Computed values

DFT (PBEsol) predicts that Ba3S2Se (P-3m1) has an εs of 14.4.

HSE06 hybrid DFT gives monoclinic Ta6C5 (C2/m, no. 12) (biaxial ε∥ = -1%, (001) plane) a volume of 11.7 Å³/atom.